{"compound": "TaKN₂", "space_group": "I-42d, no. 122", "system": "(110) face, 6.1 Å film", "method": "HSE06", "ionization potential [eV]": 3.94}
{"compound": "AlCuSe₂", "space_group": "R3m, no. 160", "system": "(11-20) face, 11.9 Å film", "method": "r2SCAN", "ionization potential [eV]": 4.93}
{"compound": "PbMgSe₂", "space_group": "R3m, no. 160", "system": "(11-20) face, 12.0 Å film", "method": "mBEEF", "ionization potential [eV]": 5.10}
{"compound": "In2GaAlS6", "space_group": "C2/c", "system": "(110) surface, 8.3 Å film", "method": "HSE06", "ionization potential [eV]": 6.87}
{"compound": "RaI₄", "space_group": "P-1, no. 2", "system": "(100) face, 11.6 Å film", "method": "r2SCAN", "ionization potential [eV]": 6.00}
{"compound": "MgCd2S2Se", "space_group": "Imm2", "system": "(100) surface, 6.2 Å film", "method": "LDA", "ionization potential [eV]": 6.12}
{"compound": "MgHg2Se3", "space_group": "Imm2", "system": "(100) surface, 10.8 Å film", "method": "BEEF-vdW", "ionization potential [eV]": 5.83}
{"compound": "KCuS", "space_group": "Pnma", "system": "(001) surface, 15.5 Å film", "method": "r2SCAN+D3(BJ)-ATM", "ionization potential [eV]": 3.64}
{"compound": "AuCsSe₂S", "space_group": "C2/c, no. 15", "system": "(001) face, 10.6 Å film", "method": "optB88-vdW", "ionization potential [eV]": 5.03}
{"compound": "SnGe₄Se₄Te", "space_group": "R3m, no. 160", "system": "(11-20) face, 6.0 Å film", "method": "PBEsol", "ionization potential [eV]": 4.75}
{"compound": "Pb4CdS5", "space_group": "I4", "system": "(110) surface, 19.4 Å film", "method": "TM", "ionization potential [eV]": 4.51}
{"compound": "ordered Rb₀.₅Na₂.₅As", "space_group": "Immm, no. 71", "system": "(010) face, 8.9 Å film", "method": "PBEsol", "ionization potential [eV]": 2.62}
{"compound": "K₅H₃F₂", "space_group": "C2/m, no. 12", "system": "(010) face, 3.8 Å film", "method": "MS1", "ionization potential [eV]": 3.64}
{"compound": "WTi₂CaO₈", "space_group": "C2/m, no. 12", "system": "(100) face, 10.5 Å film", "method": "MGGAC", "ionization potential [eV]": 7.27}
{"compound": "K3InBr4", "space_group": "I4/mmm", "system": "(100) surface, 6.5 Å film", "method": "LDA", "ionization potential [eV]": 5.14}
{"compound": "LaK₃Br₆", "space_group": "R-3, no. 148", "system": "(11-20) face, 4.1 Å film", "method": "rev-vdW-DF2", "ionization potential [eV]": 5.95}